Simulation summary

According to DD-RSH-CAM, substitutional Pb on the Cu site in Cu₂O (space group Pn3̄m) (remark: this charge state isn't settled) has a nearest-neighbor Pb-O distance (charge state +1) of 2.33 Å, a Pb displacement from the ideal lattice site, charge state +1 of 0.02 Å, a nearest-neighbor Pb-O distance (charge state 0) of 2.41 Å and a Pb displacement from the ideal lattice site, charge state 0 of 0.02 Å.